Calculated properties

Formula & Case & Theory & Remark & Solution energy per atom at the most stable site relative to triplet O2 gas [eV] \\
\hline
excess oxygen atom in a-Ru50Ti50 & one cell, most stable site, distances to neighboring Ti atoms 1.92, 1.98, 2.06 and 2.09 Å, without ZPE correction & PBEsol on rescaled r2SCAN geometries & not checked against measurements; a learned potential made the glass & -4.04 \\